Simulation summary

Q: What does PET-OMAD-S (machine-learned potential) give for Ag₂InSb₂Sn (Cm, no. 8)?
A: The mean atomic volume is 22.9 Å³ per atom.

Task: estimate the r²SCAN result for AsGa₂In₃Sb₄ (R3m, no. 160) (remark: without LO-TO splitting).
Answer: highest optical phonon frequency at Γ 240 cm-1

Q: What does r2SCAN+D4+SOC give for AsGa₂In₂Sb₃ (Pmm2, no. 25) (remark: doubtful: it includes the strain energy of another functional's geometry)?
A: The E_f is -0.23 eV/atom.

Task: estimate the r²SCAN result for Ag₂Pd₃PtS₆ (P3̄m1, no. 164) (remark: doubtful).
Answer: hole effective mass mh* harmonically averaged over directions 0.848 m₀

Task: estimate the rev-vdW-DF2 result for zirconium orthogermanate (Pmn2₁, no. 31) (remark: doubtful: it includes the strain energy of another functional's geometry).
Answer: E_f -2.65 eV/atom

Q: What does HSE06 give for As₃Bi₂Sb₄Se₃ (P1̄, no. 2)?
A: The calculated Eg is 0.00 eV.

Task: estimate the GGA-PBEsol result for Au₂Sn (I4/mcm, no. 140).
Answer: E_f -0.09 eV/atom

Task: estimate the HSE06 result for Mg₅Se₂Te₃ (I4̄m2, no. 119).
Answer: second-order elastic constant C33 49.77 GPa, second-order elastic constant C44 20.42 GPa, Poisson's ratio νH in the Hill approximation 0.341, longitudinal wave velocity of the polycrystalline aggregate 4.113 km s⁻¹, vt (polycrystal) 2.020 km s⁻¹ and Debye temperature (elastic) 215.9 K

Q: What does HSE12s give for Cu₇Ga (Fm3̄m, no. 225) (on the lattice of Cu7Si) (remark: doubtful: the k-mesh, or the interpolation on it, may be too coarse)?
A: The DOS within ~0.2 eV of EF is 0.151 states/eV per atom.

Q: What does HSE06 give for hafnium titanate (Pmn2₁, no. 31) (on the lattice of HfZrO4)?
A: The calculated Eg^dir is 2.760 eV.

Task: estimate the HSE06 result for AuBr₃ClK₂ (Amm2, no. 38).
Answer: E_f -1.22 eV/atom

Task: estimate the LDA result for Cd₃In₄Mg₄Zn (P4̄3m, no. 215).
Answer: DOS within ~0.4 eV of EF 0.352 states/eV per atom